When the reaction Si3H8* → SiH3SiHSiH3* + H* on Si-terminated PtSi(011) (axes b < a < c) precovered with 3.8 CH3 per nm² (1.58 nm² cell) is calculated with RPBE//rev-vdW-DF2, the reverse activation barrier from the separately adsorbed products is 1.53 eV, the energy of the transition state relative to the gas-phase reactant is 0.67 eV and the energy of the transition state less that on the clean surface, both relative to the gas is 0.19 eV.
When the protolytic elimination of HBr from SiBr$_4$ + H$_2$O$_2$ to form SiBr$_3$OOH in the gas phase is calculated with PBE0-D3(BJ)//ωB97X-D3(BJ), the reaction enthalpy at 298 K is -2.6 kJ/mol.